Calculated properties

[WC] monoclinic Sc3GaBAl3N8 in Pm, No. 6 (remark: doubtful: it includes the strain energy of another functional's geometry): ΔH_mix relative to Sc3Ga2Al3N8 (Pm) and Sc3B2Al3N8 (Pm) = 38.08 meV atom⁻¹